First-principles data

## monoclinic cesium potassium iron chloride CsKFe2Cl8 in No. 12
r2SCAN+U+rVV10 results
hole mass (at 10° from the normal to the bc plane): 2.2 m_e
hole mass (along b): 4.4 m_e
hole mass (at 10° from c): 11 m_e

## Y2Ni3RuGa4 in P-4m2
r2SCAN results
reflectance (450 nm): 49 %
reflectance (550 nm): 58 %
reflectance (633 nm): 61 %
reflectance (650 nm): 62 %

## tetragonal hafnium copper gallium germanide HfCuGaGe in No. 129
r2SCAN results
mean Bader charge (Hf): 1.49 e
mean Bader charge (Cu): -0.23 e
mean Bader charge (Ga): -0.41 e
mean Bader charge (Ge): -0.86 e

## Mg2HfZr4 in Cmmm
r2SCAN results
reflectance (450 nm): 59 %
reflectance (550 nm): 61 %
reflectance (633 nm): 64 %
reflectance (650 nm): 64 %

## HfTa2Mo in P4/mmm
r2SCAN results
colour CIELAB (L*): 79
colour CIELAB (a*): 1
colour CIELAB (b*): 2
colour CIELAB (C*): 2

## tetragonal Sr-Mg-Pd-Zn compound Sr2MgPd4Zn3 in No. 115
r2SCAN results
bulk modulus: 76 GPa

## monoclinic lithium protactinium telluride Li2PaTe3 in No. 12
r2SCAN+rVV10 results
electron mass (at 12° from [101]): 2.7 m_e
electron mass (along b): 4.2 m_e
electron mass (at 13° from [10−1]): 5.9 m_e

## tetragonal barium cobalt silicide BaCo2Si2 in No. 139
r2SCAN results
mean Bader charge (Ba): 1.24 e
mean Bader charge (Co): -0.59 e
mean Bader charge (Si): -0.02 e

## orthorhombic Lu-Ni compound LuNi in No. 62
r2SCAN results
remark: metallic, and in good metals electrons carry most of the heat
bulk over shear modulus: 3.05
longitudinal sound speed: 3.61 km/s
transverse sound speed: 1.73 km/s
mean sound speed: 1.94 km/s
Debye temperature: 219 K
minimum lattice thermal conductivity: 0.56 W/(m K)

## hexagonal Y-In-Sn compound Y10In3Sn3 in No. 189
r2SCAN results
resistivity times mean free path along worst axis: 123 ×10⁻¹⁶ Ω m²
spin polarisation of current: 13 %

## monoclinic Ba2SiPo2S2 in No. 11
HSE06 results
calculated band gap: 1.53 eV

## NaCdAlCl6 in P312
r2SCAN+rVV10 shifted to the HSE06 gap results
refractive index at long wavelengths: 1.75
electronic permittivity: 3.06
refractive index at 589 nm: 1.77
birefringence at long wavelengths: 0.031
birefringence at 589 nm: 0.033
Abbe number: 45

## orthorhombic AgPtAsS2 in No. 36
r2SCAN results
calculated least direct gap slope with log volume: -1.46 eV
hydrostatic bulk modulus: 102 GPa

## KPSe2S in Immm
r2SCAN+rVV10 results
electrons per atom (filled shells, K 3p): 6.0
band centre from the valence band top (filled shells, K 3p): -13.42 eV
electrons per atom (filled shells, P 3p): 2.9
electrons per atom (filled shells, Se 4p): 4.6
band centre from the valence band top (filled shells, Se 4p): -1.87 eV
electrons per atom (filled shells, S 3p): 4.4

## orthorhombic Sr-Au-Al compound Sr3Au2Al9 in No. 71
r2SCAN results
unscreened plasma energy of free electrons: 4.05 eV
least unscreened plasma energy over polarisations: 3.42 eV
lowest plasmon: 13.43 eV
plasmonic quality −ε1/ε2 at 633 nm: 0.08
sunlight absorbed by an opaque piece: 38 %
daylight through a 10 nm film: 19 %

## trigonal bismuth cadmium indium chloride BiCdInCl6 in No. 163
r2SCAN+rVV10 results
nearest neighbours (Cd–Cl): 2.64 Å
nearest neighbours (Bi–Cl): 2.72 Å
nearest neighbours (In–Cl): 3.12 Å